Calculated properties

tetragonal CaH₄Mg in I4₁md, #109 / PET-OMat-S (machine-learned potential) (remark: doubtful: the cell and its end members may not have kept one structure) / E_mix (ref. MgH₂ and CaH₂, both P42/mnm): 16.07 meV atom⁻¹